Computed values

We ran r2SCAN on monoclinic Tl₃Sc₂VS₆ (C2/m) and found that its electron effective mass m* is 1.50 m_e.
We ran r2SCAN+rVV10 on KCeHg2Br8 (P-1) and found that its electron effective mass m* is 0.65 m_e.
When Tl2BaSnSe4 (I-42m) is calculated with r2SCAN+rVV10, the electron effective mass m* is 0.71 m_e.
When triclinic C₁₄H₁₄CoN₂O₄ (P1̄) is calculated with r2SCAN+rVV10, the electron effective mass m* is 2.70 m_e.
When Mg30FeAlO32 (P4/mmm) is calculated with r2SCAN+U, the electron effective mass m* is 0.38 m_e.
We ran r2SCAN+rVV10 on triclinic C₁₂H₁₅NO₄S (P1̄) and found that its electron effective mass m* is 7.50 m_e.
When monoclinic Cs₅I₃Br₂ (C2/m) is calculated with r2SCAN+rVV10, the electron effective mass m* is 0.37 m_e.
When C14H15FO3S (P-1) is calculated with r2SCAN+rVV10, the electron effective mass m* is 22.00 m_e.
We ran r2SCAN on monoclinic Na₂Np₂VS₆ (C2/m) and found that its electron effective mass m* is 10.00 m_e.
When orthorhombic RbMnO₄ (Pnma) is calculated with r2SCAN, the electron effective mass m* is 6.30 m_e.
When Ba3NiGe2O8 (P-3m1) is calculated with r2SCAN+U, the electron effective mass m* is 6.30 m_e.
We ran r2SCAN+rVV10 on tetragonal Rb₂YbMgBi₂ (P4̄m2) and found that its electron effective mass m* is 0.44 m_e.